When an O atom (bonded to 2 In and 1 Ga; 3.93 Å from the defect) at an O vacancy (charge +2; the missing O was bonded to 1 In and 2 Ga; nearest metals Ga at 1.8 Å, Ga at 2.3 Å, In at 2.5 Å, In at 3.1 Å and In at 3.4 Å) in non-crystalline In-Ga oxide of metal composition In:Ga = 1:1 is calculated with r²SCAN (remark: such values missed their lab check; a learned potential made the glass), the nuclear quadrupole coupling constant C_Q of ¹⁷O is 5.57 MHz and the ηQ is 0.24. When an O atom (bonded to 3 In and 1 Zn; 2.74 Å from the defect) at an O vacancy holding one H (charge +1; as H on metal; the missing O was bonded to 1 In, 1 Ga and 2 Zn; nearest metals Zn at 1.9 Å, Zn at 2.0 Å, Ga at 2.1 Å, In at 2.4 Å and In at 3.3 Å) in amorphous In-Ga-Zn oxide (In:Ga:Zn = 2:3:1) is calculated with HSE06 on r2SCAN geometries (remark: such values missed their lab check; a learned potential made the glass), the nuclear quadrupole coupling constant C_Q of ¹⁷O is 1.46 MHz. When an O atom (bonded to 1 In and 3 Zn at 1.96 to 2.12 Å) in non-crystalline In-Zn oxide of metal composition In:Zn = 1:5 (melt-quench model no. 5, without defects) is calculated with HSE06 on r2SCAN geometries (remark: such values missed their lab check; a learned potential made the glass), the nuclear quadrupole coupling constant C_Q of ¹⁷O is 2.05 MHz. We ran r²SCAN on an O atom (bonded to 3 Ga at 1.87 to 1.91 Å) in amorphous Ga2O3 (melt-quench model no. 8, without defects) (remark: such values missed their lab check; a learned potential made the glass) and found that its nuclear quadrupole coupling constant C_Q of ¹⁷O is 6.15 MHz and its ηQ is 0.35. When an O atom (bonded to 1 In, 1 Ga and 1 Zn; to 2 In, 1 Ga and 1 Zn without the defect; 2.98 Å from the defect) at an O vacancy (charge +2; the missing O was bonded to 2 In and 1 Zn; nearest metals Zn at 2.4 Å, Zn at 2.6 Å, In at 2.7 Å, In at 3.0 Å and In at 3.1 Å) in amorphous InGaZnO_x (In/Ga/Zn molar ratio 2/1/3) is calculated with r²SCAN (remark: such values missed their lab check; a learned potential made the glass), the nuclear quadrupole coupling constant C_Q of ¹⁷O is 3.81 MHz and the ηQ is 0.42. We ran r²SCAN on an O atom (bonded to 2 In and 1 Ga; 2.84 Å from the defect) at an O vacancy holding two H (charge 0; as two H on metals; the missing O was bonded to 2 In and 1 Ga; nearest metals Ga at 2.0 Å, In at 2.0 Å, In at 2.2 Å, Ga at 3.2 Å and Ga at 3.4 Å) in amorphous In-Ga-Zn oxide (In:Ga:Zn = 3:2:1) (remark: such values missed their lab check; a learned potential made the glass) and found that its nuclear quadrupole coupling constant C_Q of ¹⁷O is 4.69 MHz and its ηQ is 0.12. We ran r²SCAN on an O atom (bonded to 3 In and 1 Zn; 3.00 Å from the defect) at an O vacancy with one H 2.5 Å away (charge -1; as H on metal; the missing O was bonded to 2 In and 2 Zn; the metals nearest to the vacant site are In at 1.6 Å, In at 1.9 Å, In at 2.5 Å, Zn at 2.5 Å and Zn at 2.8 Å) in amorphous InGaZnO_x (In/Ga/Zn molar ratio 5/1/6) (remark: such values missed their lab check; a learned potential made the glass; it may ionize in a larger cell; metals trap two of the electrons, and in HSE06 such forms are almost never as stable as charge +1; includes a lasting rearrangement of the glass; the sign means little, as η is near 1) and found that its nuclear quadrupole coupling constant C_Q of ¹⁷O is 2.48 MHz and its ηQ is 0.94. We ran LAK on r2SCAN geometries on an O atom (bonded to 2 Ga and 1 Zn; 1.56 Å from the defect) at interstitial H (charge -1; as a hydroxyl; nearest metals Ga at 2.3 Å, Zn at 2.4 Å, Ga at 2.5 Å, Ga at 2.5 Å and Zn at 2.7 Å) in non-crystalline Ga-Zn oxide of metal composition Ga:Zn = 2:1 (remark: such values missed their lab check; a learned potential made the glass; metals trap two of the electrons; includes a lasting rearrangement of the glass; the sign means little, as η is near 1) and found that its nuclear quadrupole coupling constant C_Q of ¹⁷O is -3.41 MHz. When an O atom (bonded to 3 In and 1 Zn; 3.71 Å from the defect) at an O vacancy (charge 0; the missing O was bonded to 2 In and 1 Ga; nearest metals Ga at 1.5 Å, In at 1.6 Å, In at 2.3 Å, In at 3.2 Å and In at 3.5 Å) in amorphous InGaZnO_x (In/Ga/Zn molar ratio 10/1/1) is calculated with LAK on r2SCAN geometries (remark: such values missed their lab check; a learned potential made the glass), the nuclear quadrupole coupling constant C_Q of ¹⁷O is -4.19 MHz. When an O atom (neighbours Ga at 1.81 Å (which has 4 O), Zn at 2.06 Å (3 O), In at 2.44 Å (6 O), In at 2.44 Å (6 O); 3.13 Å from the defect) at an O vacancy with one H 2.1 Å away (charge -1; as H on metal; the missing O was bonded to 3 In and 1 Zn; the metals nearest to the vacant site are Zn at 1.7 Å, In at 1.7 Å, In at 2.1 Å, In at 2.6 Å and Zn at 3.6 Å) in amorphous InGaZnO_x (In/Ga/Zn molar ratio 2/1/2) is calculated with LAK on r2SCAN geometries (remark: such values missed their lab check; a learned potential made the glass; it may ionize in a larger cell; metals trap two of the electrons, and in HSE06 such forms are almost never as stable as charge +1), the nuclear quadrupole coupling constant C_Q of ¹⁷O is -2.92 MHz and the ηQ is 0.48. When an O atom (bonded to 4 In; 3.49 Å from the defect) at an O vacancy (charge 0; the missing O was bonded to 3 In and 1 Zn; nearest metals In at 1.6 Å, Zn at 1.8 Å, In at 2.0 Å, In at 2.9 Å and In at 3.7 Å) in non-crystalline In-Zn oxide of metal composition In:Zn = 2:1 is calculated with LAK on r2SCAN geometries (remark: such values missed their lab check; a learned potential made the glass; includes a lasting rearrangement of the glass), the nuclear quadrupole coupling constant C_Q of ¹⁷O is -3.41 MHz. When an O atom (bonded to 2 In and 2 Zn at 1.97 to 2.15 Å) in amorphous In-Ga-Zn oxide (In:Ga:Zn = 5:1:3) (defect-free, quenched sample 6) is calculated with HSE06 on r2SCAN geometries (remark: such values missed their lab check; a learned potential made the glass), the nuclear quadrupole coupling constant C_Q of ¹⁷O is 3.82 MHz. When an O atom (bonded to 2 In and 2 Zn at 2.00 to 2.17 Å) in non-crystalline In-Zn oxide of metal composition In:Zn = 1:2 (melt-quench model no. 4, without defects) is calculated with r²SCAN (remark: such values missed their lab check; a learned potential made the glass), the nuclear quadrupole coupling constant C_Q of ¹⁷O is -3.95 MHz and the ηQ is 0.29. We ran LAK on r2SCAN geometries on an O atom (bonded to 2 Ga and 1 Zn; 3.22 Å from the defect) at an O vacancy (charge +2; the missing O was bonded to 1 Ga and 2 Zn; nearest metals Zn at 2.1 Å, Zn at 2.3 Å, Ga at 2.9 Å, Zn at 3.1 Å and Zn at 3.2 Å) in amorphous In-Ga-Zn oxide (In:Ga:Zn = 1:1:4) (remark: such values missed their lab check; a learned potential made the glass) and found that its nuclear quadrupole coupling constant C_Q of ¹⁷O is 3.74 MHz. We ran r²SCAN on an O atom (bonded to 4 Zn; 3.97 Å from the defect) at an O vacancy (charge 0; the missing O was bonded to 4 Zn; nearest metals Zn at 1.3 Å, Zn at 1.7 Å, Zn at 1.8 Å, Zn at 2.9 Å and Zn at 3.5 Å) in non-crystalline Ga-Zn oxide of metal composition Ga:Zn = 1:5 (remark: such values missed their lab check; a learned potential made the glass) and found that its nuclear quadrupole coupling constant C_Q of ¹⁷O is -2.36 MHz and its ηQ is 0.59. We ran r²SCAN on an O atom (bonded to 3 Ga and 1 Zn; to 1 In and 2 Ga without the defect; 2.60 Å from the defect) at interstitial H (charge -1; as H on metal; nearest metals In at 1.8 Å, Ga at 2.2 Å, Ga at 2.5 Å, Ga at 2.7 Å and In at 2.8 Å) in amorphous InGaZnO_x (In/Ga/Zn molar ratio 1/4/1) (remark: such values missed their lab check; a learned potential made the glass; usually not the lowest form at this charge; includes a lasting rearrangement of the glass) and found that its nuclear quadrupole coupling constant C_Q of ¹⁷O is -3.21 MHz and its ηQ is 0.08. We ran HSE06 on r2SCAN geometries on an O atom (bonded to 1 In and 2 Ga; 3.15 Å from the defect) at an O vacancy holding one H (charge -1; as H on metal; the missing O was bonded to 2 In and 2 Ga; nearest metals In at 1.9 Å, Ga at 1.9 Å, Ga at 2.1 Å, In at 2.6 Å and Ga at 3.5 Å) in non-crystalline In-Ga oxide of metal composition In:Ga = 2:1 (remark: such values missed their lab check; a learned potential made the glass; metals trap two of the electrons, and in HSE06 such forms are almost never as stable as charge +1) and found that its nuclear quadrupole coupling constant C_Q of ¹⁷O is 3.79 MHz. We ran HSE06 on r2SCAN geometries on an O atom (bonded to 1 In and 2 Ga at 1.84 to 2.12 Å) in non-crystalline In-Ga oxide of metal composition In:Ga = 1:5 (melt-quench model no. 7, without defects) (remark: such values missed their lab check; a learned potential made the glass) and found that its nuclear quadrupole coupling constant C_Q of ¹⁷O is 3.70 MHz. When an O atom (of a hydroxyl; neighbours Zn at 2.02 Å (which has 4 O), Zn at 2.06 Å (4 O), In at 2.20 Å (5 O); H at 0.990 Å; 0.99 Å from the defect) at interstitial H (charge +1; as a hydroxyl; nearest metals Zn at 2.4 Å, Zn at 2.4 Å, Zn at 2.6 Å, Zn at 2.6 Å and In at 2.6 Å) in non-crystalline In-Zn oxide of metal composition In:Zn = 1:3 is calculated with HSE06 on r2SCAN geometries (remark: such values missed their lab check; a learned potential made the glass), the nuclear quadrupole coupling constant C_Q of ¹⁷O is -4.84 MHz and the ηQ is 0.83. We ran LAK on r2SCAN geometries on an O atom (bonded to 2 In, 1 Ga and 1 Zn; to 1 In, 1 Ga and 1 Zn without the defect; 3.67 Å from the defect) at an O vacancy with one H 3.5 Å away (charge -1; as H on metal; the missing O was bonded to 1 In and 3 Zn; the metals nearest to the vacant site are In at 1.6 Å, In at 1.8 Å, Zn at 2.0 Å, Zn at 3.6 Å and In at 3.9 Å) in InGaZnO4 quenched into the amorphous state at 270 K ps⁻¹ (remark: such values missed their lab check; a learned potential made the glass; metals trap two of the electrons, and in HSE06 such forms are almost never as stable as charge +1; includes a lasting rearrangement of the glass) and found that its nuclear quadrupole coupling constant C_Q of ¹⁷O is 3.78 MHz. We ran r²SCAN on an O atom (bonded to 1 Ga and 2 Zn at 1.82 to 1.94 Å) (the higher in coupling of 2 such) in amorphous Ga-Zn oxide (Ga:Zn = 1:1) (defect-free, quenched sample 5) (remark: such values missed their lab check; a learned potential made the glass) and found that its nuclear quadrupole coupling constant C_Q of ¹⁷O is 5.31 MHz and its ηQ is 0.61. We ran HSE06 on r2SCAN geometries on an O atom (bonded to 2 In and 2 Zn at 2.01 to 2.28 Å) in non-crystalline In-Zn oxide of metal composition In:Zn = 1:1 (melt-quench model no. 6, without defects) (remark: such values missed their lab check; a learned potential made the glass) and found that its nuclear quadrupole coupling constant C_Q of ¹⁷O is 1.73 MHz. We ran r²SCAN on an O atom (bonded to 1 In, 1 Ga and 1 Zn; to 1 In and 2 Ga without the defect; 3.28 Å from the defect) at interstitial H (charge -1; as a hydroxyl; nearest metals Ga at 2.4 Å, Ga at 2.5 Å, In at 3.1 Å, Ga at 3.3 Å and Ga at 3.3 Å) in amorphous InGaZnO_x (In/Ga/Zn molar ratio 1/2/1) (remark: such values missed their lab check; a learned potential made the glass; metals trap two of the electrons, and in HSE06 such forms are almost never as stable as charge +1; includes a lasting rearrangement of the glass) and found that its nuclear quadrupole coupling constant C_Q of ¹⁷O is 4.25 MHz and its ηQ is 0.77. When an O atom (bonded to 1 Ga and 3 Zn; 3.04 Å from the defect) at an O vacancy holding two H (charge 0; as two H on metals; the missing O was bonded to 2 Ga and 1 Zn; nearest metals Zn at 1.7 Å, Ga at 2.3 Å, Ga at 2.3 Å, Zn at 3.4 Å and Ga at 3.4 Å) in non-crystalline Ga-Zn oxide of metal composition Ga:Zn = 1:2 is calculated with r²SCAN (remark: such values missed their lab check; a learned potential made the glass), the nuclear quadrupole coupling constant C_Q of ¹⁷O is -3.04 MHz and the ηQ is 0.79. We ran HSE06 on r2SCAN geometries on an O atom (bonded to 3 Ga; 3.69 Å from the defect) at interstitial H (charge -1; as a hydroxyl; nearest metals Ga at 2.5 Å, Zn at 2.5 Å, Ga at 2.6 Å, Ga at 2.7 Å and Ga at 2.9 Å) in non-crystalline Ga-Zn oxide of metal composition Ga:Zn = 5:1 (remark: such values missed their lab check; a learned potential made the glass; metals trap two of the electrons) and found that its nuclear quadrupole coupling constant C_Q of ¹⁷O is 5.74 MHz. We ran r²SCAN on an O atom (bonded to 2 In and 1 Ga; 3.44 Å from the defect) at an O vacancy (charge 0; the missing O was bonded to 1 In and 2 Ga; nearest metals Ga at 1.5 Å, In at 1.9 Å, Ga at 2.4 Å, In at 3.2 Å and Ga at 3.6 Å) in non-crystalline In-Ga oxide of metal composition In:Ga = 1:2 (remark: such values missed their lab check; a learned potential made the glass) and found that its nuclear quadrupole coupling constant C_Q of ¹⁷O is 5.18 MHz and its ηQ is 0.30. When an O atom (bonded to 1 Ga and 2 Zn; 3.35 Å from the defect) at interstitial H (charge -1; as H on metal; nearest metals Zn at 1.6 Å, Ga at 1.8 Å, Zn at 2.9 Å, Ga at 3.0 Å and Ga at 3.3 Å) in amorphous In-Ga-Zn oxide (In:Ga:Zn = 1:1:2) is calculated with HSE06 on r2SCAN geometries (remark: such values missed their lab check; a learned potential made the glass; usually not the lowest form at this charge; includes a lasting rearrangement of the glass), the nuclear quadrupole coupling constant C_Q of ¹⁷O is -3.82 MHz. We ran HSE06 on r2SCAN geometries on an O atom (bonded to 3 In and 1 Zn at 2.06 to 2.22 Å) in amorphous InGaZnO_x (In/Ga/Zn molar ratio 4/1/1) (melt-quench model no. 5, without defects) (remark: such values missed their lab check; a learned potential made the glass) and found that its nuclear quadrupole coupling constant C_Q of ¹⁷O is 2.75 MHz. When an O atom (bonded to 3 In and 1 Ga at 1.86 to 2.39 Å) in non-crystalline In-Ga oxide of metal composition In:Ga = 3:1 (melt-quench model no. 7, without defects) is calculated with r²SCAN (remark: such values missed their lab check; a learned potential made the glass), the nuclear quadrupole coupling constant C_Q of ¹⁷O is -4.02 MHz and the ηQ is 0.39. When an O atom (bonded to 1 In, 1 Ga and 2 Zn; 3.02 Å from the defect) at interstitial H (charge +1; as a hydroxyl; nearest metals Ga at 2.4 Å, Ga at 2.5 Å, Ga at 2.5 Å, Zn at 2.6 Å and In at 3.1 Å) in amorphous InGaZnO_x (In/Ga/Zn molar ratio 1/3/2) is calculated with HSE06 on r2SCAN geometries (remark: such values missed their lab check; a learned potential made the glass), the nuclear quadrupole coupling constant C_Q of ¹⁷O is 2.36 MHz. We ran r²SCAN on an O atom (bonded to 2 In and 2 Zn; 3.91 Å from the defect) at an O vacancy with one H 2.2 Å away (charge -1; as H on metal; the missing O was bonded to 2 In and 2 Ga; the metals nearest to the vacant site are In at 1.5 Å, Zn at 1.7 Å, In at 2.3 Å, Ga at 2.8 Å and Ga at 3.7 Å) in amorphous InGaZnO_x (In/Ga/Zn molar ratio 4/2/3) (remark: such values missed their lab check; a learned potential made the glass; metals trap two of the electrons, and in HSE06 such forms are almost never as stable as charge +1) and found that its nuclear quadrupole coupling constant C_Q of ¹⁷O is 2.61 MHz and its ηQ is 0.34. When an O atom (bonded to 3 In; 2.78 Å from the defect) at interstitial H (charge +1; as a hydroxyl; nearest metals In at 2.5 Å, In at 2.6 Å, In at 2.7 Å, In at 2.8 Å and In at 2.9 Å) in amorphous In2O3 is calculated with r²SCAN (remark: such values missed their lab check; a learned potential made the glass; the sign means little, as η is near 1), the nuclear quadrupole coupling constant C_Q of ¹⁷O is 4.75 MHz and the ηQ is 0.97.